G₀W₀@r2SCAN predicts that monoclinic LaPO4 (on the r2SCAN structure) has a calculated minimum vertical gap between the valence and conduction bands of 9.20 eV. Experimentally, LaPO4 (P21/c) has a band gap of 8.7 eV.